Calculated properties

[r2SCAN] PdPt2Ge4 (palladium platinum germanide) in C2/m, monoclinic: plasma frequency = 4.75 eV, rms Fermi velocity = 6.97 ×10⁵ m/s, resistivity times mean free path = 16.7 ×10⁻¹⁶ Ω m², lowest plasma frequency = 3.52 eV, highest plasma frequency = 5.58 eV, resistivity times mean free path along best axis = 12.6 ×10⁻¹⁶ Ω m²
[r2SCAN] V3Ru intermetallic in Cmcm, orthorhombic: plasma frequency = 4.87 eV, rms Fermi velocity = 4.90 ×10⁵ m/s, resistivity times mean free path = 11.1 ×10⁻¹⁶ Ω m², lowest plasma frequency = 4.38 eV, highest plasma frequency = 5.13 eV, resistivity times mean free path along best axis = 10.0 ×10⁻¹⁶ Ω m²
[r2SCAN] Sr3NiIn3Ge2 (strontium nickel indium germanide) in P-62m, hexagonal: plasma frequency = 2.84 eV, rms Fermi velocity = 4.68 ×10⁵ m/s, resistivity times mean free path = 31.4 ×10⁻¹⁶ Ω m², lowest plasma frequency = 2.43 eV, highest plasma frequency = 3.02 eV, resistivity times mean free path along best axis = 29.1 ×10⁻¹⁶ Ω m²
[r2SCAN] Mo9NiSi6 in I-42m: plasma frequency = 2.16 eV, rms Fermi velocity = 2.15 ×10⁵ m/s, resistivity times mean free path = 25.5 ×10⁻¹⁶ Ω m², lowest plasma frequency = 1.91 eV, highest plasma frequency = 2.59 eV, resistivity times mean free path along best axis = 18.9 ×10⁻¹⁶ Ω m²
[r2SCAN] ScAgIn intermetallic in P-6m2, hexagonal: plasma frequency = 4.51 eV, rms Fermi velocity = 5.19 ×10⁵ m/s, resistivity times mean free path = 13.9 ×10⁻¹⁶ Ω m², lowest plasma frequency = 3.71 eV, highest plasma frequency = 5.78 eV, resistivity times mean free path along best axis = 9.07 ×10⁻¹⁶ Ω m²
[r2SCAN] TiNbC2 in R-3m: plasma frequency = 5.88 eV, rms Fermi velocity = 6.84 ×10⁵ m/s, resistivity times mean free path = 10.1 ×10⁻¹⁶ Ω m², lowest plasma frequency = 5.80 eV, highest plasma frequency = 6.03 eV, resistivity times mean free path along best axis = 9.54 ×10⁻¹⁶ Ω m²
[r2SCAN] LaPd2Si (lanthanum palladium silicide) in Cmcm, orthorhombic: plasma frequency = 3.96 eV, rms Fermi velocity = 4.44 ×10⁵ m/s, resistivity times mean free path = 14.8 ×10⁻¹⁶ Ω m², lowest plasma frequency = 2.85 eV, highest plasma frequency = 4.94 eV, resistivity times mean free path along best axis = 9.78 ×10⁻¹⁶ Ω m²
[r2SCAN] MnGaGe (manganese gallium germanide) in P4/nmm, tetragonal: plasma frequency = 4.58 eV, rms Fermi velocity = 5.50 ×10⁵ m/s, resistivity times mean free path = 14.0 ×10⁻¹⁶ Ω m², lowest plasma frequency = 4.45 eV, highest plasma frequency = 4.64 eV, resistivity times mean free path along best axis = 13.5 ×10⁻¹⁶ Ω m²